{"compound": "baddeleyite-type HfO₂", "system": "Ta atom occupying a Hf lattice site (Ta_{Hf}), charge -1, spin 1, about C1 symmetry, nucleus: Hf with 7 O at 2.04 to 2.26 Å, 3.39 Å from the atom with the most spin", "method": "HSE", "remark": "hardly checked against measurements for such a metal; the isotropic part lacks core polarization", "principal component of A(¹⁷⁷Hf) with the smallest absolute value [MHz]": 5.85, "principal component of A(¹⁷⁷Hf) with the second-largest magnitude [MHz]": 6.13, "¹⁷⁷Hf A-tensor eigenvalue of largest magnitude [MHz]": 6.35}